Crystal	Space group	Theory	Enthalpy of formation [eV atom⁻¹]
Ba2SrAg3Sb3	P6322	r²SCAN+rVV10	-0.90
tetragonal Ba2Ca2P2O	I4/mmm	r²SCAN+rVV10	-1.94
orthorhombic HgCdTe2	Cmmm	r²SCAN+rVV10	-0.28
Mn4CoGa	Pmn21	DFT (r2SCAN)	-0.16
monoclinic Na3Mn4Pd8O24	C2/m	r²SCAN+U	-1.11
monoclinic lithium hexafluoroaurate	P21/c	DFT (r2SCAN)	-1.63
orthorhombic Ra3Fe2O7	Ccce	r²SCAN+U	-2.20
Na7Cu2Cl11	P-1	DFT (r2SCAN)	-1.64